Task: estimate the PBEsol on r2SCAN+rVV10 geometries result for a freestanding (001)-oriented film of TiO$_2$ in the α-PbO$_2$ structure (Pbcn, 3 cation layers thick) (Miller indices referred to a 4.5 × 5.5 × 4.9 Å cell, clean surface) (remark: not checked against measurements; these methods wrongly put other TiO2 phases below rutile).
Answer: energy relative to the bulk rutile (P42/mnm) phase 665.4 meV per cation and energy of the crystal that it was cut from relative to the bulk rutile (P42/mnm) phase -23.0 meV per cation